K4CdAs2 (space group No. 166) by LAK (remark: doubtful: it includes the strain energy of another functional's geometry) -> formation energy -0.5 eV per atom
Ba2Lu2O5 (space group No. 123), at 20 GPa by PET-MAD-S 1.6 (machine-learned potential) -> volume 15 Å³ per atom
Ag3InSnBi (space group No. 146), +3% shear strain between [0001] and [1-100] by DFT-PBEsol (remark: doubtful: the cells may differ in a second way, such as a distortion that only some of them made, so their differences needn't come from the stated change) -> energy relative to the unstrained cell -0.266 meV/atom, shear stress 0.030 GPa
Ti2WGe2 (space group P4/mbm) by rev-vdW-DF2 -> theoretical band gap 0.0 eV
Y4Ga5Ge (space group C2/m) by PET-MAD-S 1.6 (machine-learned potential) -> volume 21 Å³ per atom
NaAg3VTe4 (space group P-43m) by DFT-PBEsol -> magnetic moment 0.1 μB per atom
RuCo3Ge3Si (space group R3) by DFT-PBEsol -> density of states within about 0.2 eV of the Fermi level 0.632 states/eV per atom, spin polarisation near the Fermi level -44.23 %, largest spin moment on one atom 0.291 μB
TiCoGe (space group No. 189), at 5 GPa by DFT (r2SCAN) -> reflectance at 589 nm 56.92 %, refractive index at 589 nm 3.553, extinction coefficient at 589 nm 3.502, refractive index at 193 nm 1.932, extinction coefficient at 193 nm 2.061